{"formula": "a Ge dangling bond (backed by three Ge) near the interface of GeO2 on Ge(001)", "case": "1.5 Å into the Ge from interface 2, total charge 0, reaction: Ge• + H2O → Ge-OH + H", "xc": "r2SCAN", "remark": "one path at one site in one model; more than one step, with one saddle converged; not checked against measurements", "ETS − EIS [eV]": 1.64}
{"formula": "Ge dangling bond back-bonded to three Ge atoms near the Al2O3/Ge(001) interface", "case": "0.6 Å into the Ge from interface 2, the lower (001) face of Ge against Al2O3, total charge 0, reaction: among the atoms of Ge• + HCl, a step that breaks O-Al, Al-Cl, O-H and Al-Cl and forms Ge-Cl, Ge-H and Al-O", "xc": "HSE06", "remark": "one path at one site in one model; a more direct path may be much lower; not checked against measurements", "ETS − EIS [eV]": 2.86, "energy of the transition state relative to the final state [eV]": 0.76}
{"formula": "single O vacancy near where Al2O3 meets the As-terminated (001) face of GaAs", "case": "2.5 Å into the amorphous Al2O3 from interface 1, the upper As-terminated (001) face of GaAs against Al2O3, total charge +1, reaction: H in the O vacancy → the vacancy + H on a nearby anion", "xc": "HSE06", "remark": "one path at one site in one model; not checked against measurements", "ETS − EIS [eV]": 2.11}
{"formula": "N-vacancy defect near the interface of pseudomorphically strained Al0.25Ga0.75N on GaN(0001)", "case": "1.6 Å into the GaN from interface 1, the Ga face, (0001), of GaN against Al0.25Ga0.75N, total charge +1, reaction: the N vacancy + H2 → 2 H on its cations", "xc": "HSE06", "remark": "one path at one site in one model; not checked against measurements", "ETS − EIS [eV]": 0.17, "energy of the transition state relative to the final state [eV]": 1.97, "energy difference between final and initial states, E_f − Ei [eV]": -1.80}
{"formula": "O vacancy near the interface of SiO2 on Si-strained Si0.75Ge0.25(001)", "case": "5.7 Å into the amorphous SiO2 from interface 1, total charge +1, reaction: Si-H-Si → Si-Si + H on a nearby anion", "xc": "HSE06", "remark": "one path at one site in one model; not checked against measurements", "ETS − EIS [eV]": 2.46}